DFT results

Task: estimate the DFT-r2SCAN result for tetragonal Mn3Pt12Zn (P4/mmm).
Answer: magnetization M 0.85 μB per atom

Q: What does DFT-r2SCAN give for monoclinic RbAl2F7 (P2/m)?
A: The computed band gap is 7.86 eV.

Q: What does DFT-r2SCAN give for BaLa2Cu6 (P6/mmm)?
A: The average Bader volume of Ba is 25.3 Å³, the average Bader volume of La is 23.7 Å³ and the average Bader volume of Cu is 20.5 Å³.

Q: What does DFT-HSE06 give for monoclinic KTaVO5 (C2/c)?
A: The magnitude of the largest V magnetic moment within atomic spheres is 0.73 Bohr magnetons.

Q: What does DFT-r2SCAN give for monoclinic ordered Sr0.5Ca0.5YS2 (P2/m)?
A: The stiffness matrix element C46 is 22.0 GPa.

Task: estimate the r2SCAN+U result for monoclinic MgNiGe2O6 (C2/c).
Answer: occupation n_2p per O atom 5.1 and O 2p-band center vs. VBM (occupied states) -2.89 eV

Task: estimate the DFT-r2SCAN result for tetragonal CoPt2 (I4/mmm).
Answer: absorption cross section per unit volume of a small sphere in water from 400 to 700 nm 13 μm²/μm³ and absorption cross section per unit volume of a small sphere in water from 700 to 1350 nm 2.8 μm²/μm³

Q: What does DFT-r2SCAN give for rhombohedral AgTi4Se8 (R-3m)?
A: The unscreened plasma frequency is 1.76 eV, the RMS Fermi velocity is 2.77 ×10⁵ m/s, the product of electrical resistivity ρ and carrier mean free path λ is 47.2 ×10⁻¹⁶ Ω m², the smallest principal plasma frequency is 0.47 eV, the highest plasma frequency ωp in any direction is 2.13 eV and the figure of merit ρλ along the optimal transport axis is 32.6 ×10⁻¹⁶ Ω m².

Task: estimate the DFT-r2SCAN result for trigonal Nb3WCr8 (P3m1).
Answer: bulk modulus K 201 GPa

Q: What does DFT-r2SCAN give for monoclinic Zr2NiGeSi (C2/m)?
A: The worst-axis resistivity scaling figure of merit ρ0 × λ is 24.3 ×10⁻¹⁶ Ω m².

Q: What does DFT-HSE06 give for orthorhombic Ti3TaN2 (Cmcm)?
A: The computed band gap with SOC is 0.00 eV.

Q: What does r2SCAN+rVV10 give for orthorhombic osmium(IV) bromide (Pbca)?
A: The stiffness matrix element C44 is 6.7 GPa, the stiffness matrix element C55 is 11.6 GPa and the stiffness matrix element C66 is 10.2 GPa.

Q: What does DFT-HSE06 give for hexagonal Cs3Mo2O7Br (P63/mmc)?
A: The computed Eg^dir is 4.18 eV, the computed band gap with SOC is 4.05 eV and the computed minimum direct band gap with spin-orbit coupling is 4.05 eV.

Q: What does r2SCAN+rVV10 give for Tl3Re2NBr10 (I4/mmm)?
A: The CBM effective mass is 3.70 m_0.

Task: estimate the DFT-r2SCAN result for U3ZrC4 (P2/c).
Answer: cell volume per atom 14.9 Å³/atom

Q: What does DFT-r2SCAN give for orthorhombic Zr2PdPt (Amm2)?
A: The unscreened plasma frequency is 3.59 eV, the RMS Fermi velocity is 4.83 ×10⁵ m/s, the product of electrical resistivity ρ and carrier mean free path λ is 19.2 ×10⁻¹⁶ Ω m², the smallest principal plasma frequency is 3.26 eV, the highest plasma frequency ωp in any direction is 4.15 eV and the figure of merit ρλ along the optimal transport axis is 14.2 ×10⁻¹⁶ Ω m².